DFT results

With DFT-r2SCAN, we obtain for V14WAl in Cmmm an average V Bader charge of 0.12 e, an average W Bader charge of -1.47 e and an average Al Bader charge of -0.18 e. Calculations on Ba2InSi in Amm2 with DFT-r2SCAN yield an average Ba Bader charge of 1.16 e, an average In Bader charge of -0.86 e and an average Si Bader charge of -1.45 e. Calculations on FrNiAlF6 in Imma with r²SCAN+U yield an average Fr Bader charge of 0.96 e, an average Ni Bader charge of 1.52 e, an average Al Bader charge of 2.64 e and an average F Bader charge of -0.85 e. Calculations on Zn2GeAs4 in Pnma with DFT-r2SCAN yield an average Zn Bader charge of 0.61 e, an average Ge Bader charge of 0.45 e and an average As Bader charge of -0.42 e. With DFT-r2SCAN, we obtain for CaRh2As2 in P4/nmm an average Ca Bader charge of 1.43 e, an average Rh Bader charge of -0.47 e and an average As Bader charge of -0.24 e. With DFT-r2SCAN, we obtain for La3Sb5O12 in I-43m an average La Bader charge of 2.21 e, an average Sb Bader charge of 1.89 e and an average O Bader charge of -1.34 e. With DFT-r2SCAN, we obtain for MgPd2As in Cmcm an average Mg Bader charge of 1.62 e, an average Pd Bader charge of -0.67 e and an average As Bader charge of -0.28 e. Calculations on Na2PdS8O26 in P2_1/c with DFT-r2SCAN yield an average Na Bader charge of 0.93 e, an average Pd Bader charge of 1.07 e, an average S Bader charge of 3.92 e and an average O Bader charge of -1.32 e. With DFT-r2SCAN, we obtain for ordered SrIn0.5Al0.5 in P4/mmm an average Sr Bader charge of 1.26 e, an average In Bader charge of -1.24 e and an average Al Bader charge of -1.28 e. With DFT-r2SCAN, we obtain for CoGaSe3 in Pnma an average Co Bader charge of 0.65 e, an average Ga Bader charge of 1.05 e and an average Se Bader charge of -0.56 e. Calculations on YCoRuGa2 in I-4m2 with DFT-r2SCAN yield an average Y Bader charge of 1.79 e, an average Co Bader charge of -0.42 e, an average Ru Bader charge of -0.94 e and an average Ga Bader charge of -0.22 e. Calculations on CsAcMnTe3 in P21/m with r²SCAN+rVV10 yield an average Cs Bader charge of 0.79 e, an average Mn Bader charge of 0.90 e, an average Ac Bader charge of 1.91 e and an average Te Bader charge of -1.20 e. Calculations on C6H4IN3 in P2_1/c with r²SCAN+rVV10 yield an average C Bader charge of 0.18 e, an average H Bader charge of 0.10 e, an average N Bader charge of -0.58 e and an average I Bader charge of 0.29 e. Calculations on PtAlTaO6 in P4_2nm with DFT-r2SCAN yield an average Pt Bader charge of 1.70 e, an average Al Bader charge of 2.60 e, an average Ta Bader charge of 3.06 e and an average O Bader charge of -1.23 e. Calculations on HfNi5 in P6/mmm with DFT-r2SCAN yield an average Hf Bader charge of 1.81 e and an average Ni Bader charge of -0.36 e. With DFT-r2SCAN, we obtain for ZrNi2Ga3 in P6/mmm an average Zr Bader charge of 1.60 e, an average Ni Bader charge of -0.61 e and an average Ga Bader charge of -0.13 e. With DFT-r2SCAN, we obtain for RhPd6Ag in P4/mmm an average Rh Bader charge of 0.16 e, an average Pd Bader charge of -0.05 e and an average Ag Bader charge of 0.13 e. Calculations on Ba2Pd5Au12 in R-3m with DFT-r2SCAN yield an average Ba Bader charge of 1.40 e, an average Pd Bader charge of -0.03 e and an average Au Bader charge of -0.22 e. With r²SCAN+U, we obtain for Rb2Pu3O8(SeO3)2 in P-1 an average Rb Bader charge of 0.91 e, an average Pu Bader charge of 2.76 e, an average Se Bader charge of 2.06 e and an average O Bader charge of -1.02 e. Calculations on LaY15Sc4 in P4/mmm with DFT-r2SCAN yield an average La Bader charge of -0.15 e, an average Y Bader charge of 0.21 e and an average Sc Bader charge of -0.62 e. With r²SCAN+U, we obtain for MnIn(BO3)2 in P-1 an average Mn Bader charge of 1.92 e, an average In Bader charge of 2.06 e, an average B Bader charge of 2.42 e and an average O Bader charge of -1.47 e. Calculations on Fe4Zn in Fmmm with DFT-r2SCAN yield an average Fe Bader charge of 0.03 e and an average Zn Bader charge of -0.11 e. Calculations on germanium diphosphide (GeP2) in Pa-3 with DFT-r2SCAN yield an average Ge Bader charge of 0.80 e and an average P Bader charge of -0.40 e. With DFT-r2SCAN, we obtain for La2NiPd3Sn4 in P-4m2 an average La Bader charge of 1.60 e, an average Ni Bader charge of -0.47 e, an average Pd Bader charge of -0.99 e and an average Sn Bader charge of 0.06 e. Calculations on La2MgCu3Ge4 in P-4m2 with DFT-r2SCAN yield an average La Bader charge of 1.53 e, an average Mg Bader charge of 1.55 e, an average Cu Bader charge of -0.32 e and an average Ge Bader charge of -0.91 e. Calculations on Ti6RhSn2 in P-62m with DFT-r2SCAN yield an average Ti Bader charge of 1.00 e, an average Rh Bader charge of -2.53 e and an average Sn Bader charge of -1.74 e. Calculations on TiVO3 in R-3 with r²SCAN+U yield an average Ti Bader charge of 2.30 e, an average V Bader charge of 1.63 e and an average O Bader charge of -1.31 e. With DFT-r2SCAN, we obtain for Ti8PdAu3 in P4/mmm an average Pd Bader charge of -1.47 e and an average Au Bader charge of -1.37 e. Calculations on SrF3 in P2_1/m with DFT-r2SCAN yield an average Sr Bader charge of 1.74 e and an average F Bader charge of -0.58 e. With DFT-r2SCAN, we obtain for CaPd5B2 in Immm an average Ca Bader charge of 1.44 e, an average Pd Bader charge of -0.34 e and an average B Bader charge of 0.14 e. Calculations on FrLiMnSe2 in I-4m2 with r²SCAN+rVV10 yield an average Fr Bader charge of 0.79 e, an average Li Bader charge of 0.87 e, an average Mn Bader charge of 1.03 e and an average Se Bader charge of -1.35 e. With r²SCAN+rVV10, we obtain for AgAuSn2Te4 in P2/m an average Ag Bader charge of 0.19 e, an average Au Bader charge of -0.17 e, an average Sn Bader charge of 0.70 e and an average Te Bader charge of -0.36 e.